DFT results

hexagonal TiCu3Al2 in P6_3/mmc, (10-10)-oriented surface, 3.5 Å film by DFT (PBEsol) -> work function φ 4.37 eV